Computed values

We ran r2SCAN on the strontium indium silicide SrInSi in C2/m and found that its wavelength (dip in reflectance) is 500 nm and its reflectance (dip in reflectance) is 40 %.

We ran r2SCAN+rVV10 on CuSbSe₃ in Cmc2₁ and found that its wavelength (dip in reflectance) is 550 nm and its reflectance (dip in reflectance) is 25 %.

When intermetallic Hf₂Pd in I4/mmm is calculated with r2SCAN, the wavelength (dip in reflectance) is 420 nm and the reflectance (dip in reflectance) is 52 %.

When the ruthenium niobium sulfide RuNb₄S₈ in P6₃/mmc is calculated with r2SCAN, the wavelength (dip in reflectance) is 650 nm and the reflectance (dip in reflectance) is 32 %.

We ran r2SCAN on TiTaB in Cmcm and found that its wavelength (dip in reflectance) is 440 nm and its reflectance (dip in reflectance) is 45 %.

When the molybdenum chromium nitride MoCr₃N in Pm-3m is calculated with r2SCAN, the wavelength (dip in reflectance) is 490 nm and the reflectance (dip in reflectance) is 55 %.

We ran r2SCAN+rVV10 on the niobium rhodium telluride NbRhTe₅ in Cmcm and found that its wavelength (dip in reflectance) is 600 nm and its reflectance (dip in reflectance) is 41 %.

We ran r2SCAN on MgZrRh4Zn2 in P4/mmm and found that its wavelength (dip in reflectance) is 740 nm and its reflectance (dip in reflectance) is 51 %.

We ran r2SCAN on the lanthanum nickel silver arsenide La₂Ni₃AgAs₄ in P-4m2 and found that its wavelength (dip in reflectance) is 400 nm and its reflectance (dip in reflectance) is 40 %.

We ran r2SCAN on the calcium yttrium cobalt germanide CaYCo₄Ge₄ in P4/mmm and found that its wavelength (dip in reflectance) is 550 nm and its reflectance (dip in reflectance) is 41 %.

When intermetallic Mg₃InSn₂ in Cmmm is calculated with r2SCAN, the wavelength (dip in reflectance) is 730 nm and the reflectance (dip in reflectance) is 61 %.

When the scandium palladium germanide Sc₂Pd₂Ge in C2/c is calculated with r2SCAN, the wavelength (dip in reflectance) is 430 nm and the reflectance (dip in reflectance) is 42 %.

When MAB phase AlB₂Mo₂ is calculated with r2SCAN, the wavelength (dip in reflectance) is 600 nm and the reflectance (dip in reflectance) is 42 %.

We ran r2SCAN on CaRuGe in P4/nmm and found that its wavelength (dip in reflectance) is 480 nm and its reflectance (dip in reflectance) is 37 %.

When Zr7N8 in P-1 is calculated with r2SCAN, the wavelength (dip in reflectance) is 480 nm and the reflectance (dip in reflectance) is 14 %.

We ran r2SCAN on intermetallic La₃RhPt in P2₁/m and found that its wavelength (dip in reflectance) is 470 nm and its reflectance (dip in reflectance) is 44 %.

When Ta2RuPt in P4/mmm is calculated with r2SCAN, the wavelength (dip in reflectance) is 740 nm and the reflectance (dip in reflectance) is 48 %.

When the yttrium telluride YTe₂ in P4/nmm is calculated with r2SCAN+rVV10, the wavelength (dip in reflectance) is 570 nm and the reflectance (dip in reflectance) is 26 %.

When intermetallic LaPdPtGa in P-3m1 is calculated with r2SCAN, the wavelength (dip in reflectance) is 510 nm and the reflectance (dip in reflectance) is 39 %.

We ran r2SCAN on intermetallic La₃NiIn₅ in P-62m and found that its wavelength (dip in reflectance) is 540 nm and its reflectance (dip in reflectance) is 52 %.

We ran r2SCAN on intermetallic Ca₃LaPd₈ in R3m and found that its wavelength (dip in reflectance) is 480 nm and its reflectance (dip in reflectance) is 47 %.

We ran r2SCAN on the barium silver oxide BaAgO₂ in P4/mmm and found that its wavelength (dip in reflectance) is 480 nm and its reflectance (dip in reflectance) is 9 %.

When intermetallic Zr₆NiAu₂ in P-62m is calculated with r2SCAN, the wavelength (dip in reflectance) is 620 nm and the reflectance (dip in reflectance) is 55 %.

When SbTeY in P4/nmm is calculated with r2SCAN+rVV10, the wavelength (dip in reflectance) is 570 nm and the reflectance (dip in reflectance) is 31 %.